Calculated properties

A nanosheet of ZrHf₄Se₁₀ (C2/m, monoclinic) (2 layers) was studied in MS2, where its valence band maximum below the vacuum level equals 5.80 eV.
Within r2SCAN, the (0 1 0) face of In₅N₂As₂Sb (Cm, monoclinic) (6.0 Å film) is found to have a valence band maximum below the vacuum level of 5.08 eV.
The (1 1 0) face of Ge₃C₂ (Imm2, orthorhombic) (8.1 Å film) was studied in r2SCAN, where its valence band maximum below the vacuum level equals 4.79 eV.
Within HISS, a nanosheet of copper sulphate (CuSO₄) (P2₁/m, monoclinic) (3 layers) (remark: not the ground state) is found to have a valence band maximum below the vacuum level of 9.86 eV.
Within r²SCAN+SOC, the (1 1 0) face of SnGe₃ (Pmm2, orthorhombic) (10.6 Å film, hydrogen-capped) is found to have a valence band maximum below the vacuum level of 4.61 eV.
Within HSE06, the (3 1 1) face of calcium difluoride (CaF₂) (Fm3̄m, cubic) (16.3 Å film) is found to have a valence band maximum below the vacuum level of 8.81 eV. As measured, CaF2 (Fm-3m) has an ionisation energy of 11.96 eV (printed as work function, counted from valence band top).
A neutral Se monovacancy (site 4 of 5) in a sheet of Sn₄TiS₅Se₅ (30-atom cell) was studied in r²SCAN+D3(BJ)-ATM, where its valence band maximum below the vacuum level equals 6.05 eV.
Within r2SCAN, the (0 1 0) face of Ca₃BaGe₂ (Pmc2₁, orthorhombic) (9.0 Å film) is found to have a valence band maximum below the vacuum level of 2.74 eV.